First-principles data

RPBE run on diffusion of the pair of substitutional B and a vacancy on Si sites along the (103)[010] symmetric tilt grain boundary in C11b MoSi2 (remark: not checked against measurements) finished: defect segregation energy, E_seg, from the MoSi2 bulk to the boundary (negative for attraction) = -1.98 eV